DFT results

* MgAl2GeN4 in I-42m, tetragonal: r²SCAN shear modulus μ 109 GPa, Young's modulus 275 GPa
* rhodium diarsenide (RhAs2) in P21/c, monoclinic: r²SCAN shear modulus μ 92 GPa, Young's modulus 228 GPa
* Sr3GeBr2 in Immm: r²SCAN shear modulus μ 16 GPa, Young's modulus 40 GPa
* K2Na2ZnP2 in R-3m: r²SCAN shear modulus μ 9 GPa, Young's modulus 25 GPa